Computed values

r²SCAN gives Al_{i}⁰ in AlGaS3 [P1] (30-atom cell) a largest displacement magnitude among host-lattice atoms of 2.104 Å.
r²SCAN predicts that V_{Ge}⁰ in Ga2Ca3Ge2 [Immm] (35-atom cell) has a largest displacement magnitude among host-lattice atoms of 0.166 Å.